Calculated properties

Task: estimate the r2SCAN+U, Reuss's bound, as under hydrostatic pressure result for Ba2YCu3O7 [Pmmm].
Answer: bulk modulus K 116 GPa
In the lab, it shows a bulk modulus of 103 GPa (oxygen-deficient O7-δ, high-pressure X-ray diffraction).